First-principles data

CuSiSO$_{2}$ (#26) by HSE06+D3(BJ) (remark: doubtful: the cell and its end members may not have kept one structure) → formation energy referenced to the Pmma phases of CuSiO$_{3}$ and CuSiS$_{3}$ 77.51 meV atom⁻¹